Computed values

| crystal | space group | case | theory | result |
|---|---|---|---|---|
| CdZn3S3Se | #156 | ε_biaxial = +3%, strain plane (0001) in the ordered-cell basis | PBE0@PBE | computed largest eigenvalue gap in the neighborhood of the Fermi level 3.171 eV; computed gap between the highest occupied and lowest unoccupied levels 3.171 eV |
| In4Ga3As7 | #1 | neutral Ga antisite on the As site (next to 1 Ga and 3 In), simulation box of 28 atoms | HSE06 | total magnetization of the cell 0.000 μB; maximum local spin moment 0.000 μB |